{"compound": "CaLa3Pt2", "space_group": "Pmc21", "system": "neutral Ca-on-Pt antisite (next to 2 Ca and 5 La), 24-atom cell", "method": "r²SCAN", "mean outward NN displacement Δr around the defect [Å]": 0.238, "maximum atomic displacement in the host lattice [Å]": 0.758}